DFT results

Crystal	Space group	Theory	Result	expt.
MnWN2	R3m	HSE06 hybrid DFT	calculated direct gap E_g^dir 1.27 eV	-
rock-salt BaSe	Fm-3m	HSE06 hybrid DFT	calculated direct gap E_g^dir 3.07 eV	smallest direct gap 3.66 eV (NaCl type, single crystal, 2 K, direct gap at X point)
RhTaMoO7	P2_1/c	r2SCAN+rVV10	calculated direct gap E_g^dir 1.34 eV	-
RbKAgO(NO3)	P4	HSE06 hybrid DFT	calculated direct gap E_g^dir 2.25 eV	-
GaSiAsO5	R3	r2SCAN+rVV10	calculated direct gap E_g^dir 4.73 eV	-
ScCrTaO7	P1	r2SCAN+rVV10	calculated direct gap E_g^dir 2.61 eV	-
MnZrO3	R3c	r2SCANh	calculated direct gap E_g^dir 4.17 eV; D_calc 5.34 g/cm3; energy relative to competing phases 29 meV atom⁻¹	-
antifluorite rubidium telluride	Fm-3m	HSE06 hybrid DFT	calculated direct gap E_g^dir 2.93 eV	-